## a shorted capacitor of polar (Pca21) Hf0.5Zr0.5O2 (001) between Ti-ended TiN(111) electrodes, 8 cation planes thick, ordered alloy, rock-salt TiN strained to fit the film, abrupt single-domain model, polarization counted from cubic fluorite, with Pt in place of the metal of the electrode's first plane at its top interface, polarized away from the top interface, at the interface that the polarization points toward
r²SCAN+rVV10 results
remark: not checked against measurements; an electrode reconstructed; the film became distorted at an interface; the film reconstructed here
interlayer spacing between the last cation layer of the film and the first electrode layer: 2.67 Å
corrugation of the electrode plane nearest the film: 0.17 Å
Bader charge per unit area of the electrode half nearer the interface: 7.00 e/nm²
mean O Bader charge (outermost O sites of the film): -1.42 e
largest outward offset of the film's O from its terminal cation layer: 1.59 Å

## short-circuited Ru(0001)/ZrO2(111)/Ru(0001) capacitor with a polar Pca2_1 film, 6 cation planes thick, hcp Ru strained to fit the film, abrupt single-domain model, polarization counted from cubic fluorite, with 1/2 O added and 1/2 H added for each outermost cation at its top interface, polarized toward the top interface, at the interface that the polarization points away from
r²SCAN+rVV10 results
remark: not checked against measurements
interlayer spacing between the last cation layer of the film and the first electrode layer: 2.90 Å
corrugation of the electrode plane nearest the film: 0.15 Å
Bader charge per unit area of the electrode half nearer the interface: 1.53 e/nm²
mean O Bader charge (outermost O sites of the film): -1.24 e
largest outward offset of the film's O from its terminal cation layer: 1.00 Å

## short-circuited W(110)/HfO2(001)/W(110) capacitor with a polar Pca2_1 film, 8 cation planes thick, bcc W strained to fit the film, abrupt single-domain model, polarization counted from cubic fluorite, with 1/2 O removed and 1/2 N added for each outermost cation at its top interface, polarized away from the top interface, at the interface that the polarization points away from
r²SCAN+rVV10 results
remark: not checked against measurements
interlayer spacing between the last cation layer of the film and the first electrode layer: 2.84 Å
corrugation of the electrode plane nearest the film: 0.29 Å
Bader charge per unit area of the electrode half nearer the interface: 4.22 e/nm²
mean N Bader charge (outermost N sites of the film): -1.49 e
mean O Bader charge (outermost O sites of the film): -1.24 e
largest outward offset of the film's N from its terminal cation layer: 1.57 Å